When ZrCo4B4 (P42/n) is calculated with DFT-r2SCAN, the net moment is 0.00 μB/atom.